Simulation summary

| Formula | System | Method | Remark | Nuclear quadrupole coupling constant C_Q of ¹⁷O [MHz] | η (EFG) |
|---|---|---|---|---|---|
| low-density non-crystalline InGaZnO₄ (mass density 4.75 g/cm³) | O atom (bonded to 2 Ga and 1 Zn; 3.01 Å from the defect) at an O vacancy holding one H (charge +1; as H on metal; the missing O was bonded to 2 Ga and 1 Zn; nearest metals Ga at 1.7 Å, Ga at 1.9 Å, Zn at 2.3 Å, Ga at 3.6 Å and In at 3.8 Å) | r²SCAN | such values missed their lab check; a learned potential made the glass | 4.46 | 0.67 |